Compound  Space group  System  Theory  Remark  Result
Ca4AsTe2Cl  I4/mmm  -  PET-MAD-S 1.6 (machine-learned potential)  -  C44 19.44 GPa; Poisson's ratio (Voigt–Reuss–Hill average) 0.233; polycrystalline longitudinal sound velocity 4.297 km/s; v_t (polycrystal) 2.536 km/s; Debye temperature (elastic) 269.4 K
K4GaI5  I4  -  DFT (PBEsol)  -  calculated direct gap E_g,dir 2.933 eV
SrClBr  R-3m  +1% biaxial strain in the (11-20) plane, other dimensions held  r2SCAN meta-GGA  -  lowest zone-centre optic mode frequency (negative when imaginary) 59.05 cm^-1; average electronic part of the relative permittivity 2.901; isotropically averaged refractive index n(λ → ∞) 1.703
MgNa2SnTe4  I-4  -  v2-sregTM  -  directional harmonic mean hole mass ⟨1/m_h*⟩⁻¹ 0.541 mₑ
Pt  I4/mmm  -  EAM (force field)  -  ΔE vs. FCC 56.70 meV/atom
TaMoRu3Pt3  P-6m2  -  PBEsol+DMFT  -  max. long-lived d moment (PM state) 0.069 μ_B; maximum instantaneous local moment of a d shell 1.788 μ_B; quasiparticle mass renormalization 1.121
GaAlNP  Pmc21  -  r2SCAN meta-GGA  -  unit-cell edge length a 3.515 Å; lattice parameter b 6.047 Å; c lattice constant 5.683 Å; ρ 3.896 g cm⁻³; mean nearest-neighbor separation 2.042 Å
BaSnF6  R-3m  uniaxially strained by -2% along [11-20]  HSE06 hybrid DFT  -  calculated bandgap 7.62 eV
Pt5SiP  P4/mmm  -  MACE-MPA-0 (machine-learned potential)  -  modulus of rigidity (Hill average) 48.01 GPa; VRH Young's modulus 134.7 GPa; C11 277.8 GPa; C12 224.0 GPa; C13 182.3 GPa; C33 339.4 GPa
Co5Al4Ge  P4/mmm  -  DFT (PBEsol)  without LO-TO splitting  maximum zone-center phonon frequency (no LO-TO splitting) 404 cm^-1
Fe2CoGa  F-43m  -  PBEsol+DMFT  -  max. long-lived d moment (PM state) 2.442 μ_B; maximum instantaneous local moment of a d shell 2.689 μ_B
BaAu2SiSe2Te2  C2  -  DFT (PBEsol)  -  volume 28.9 Å^3/atom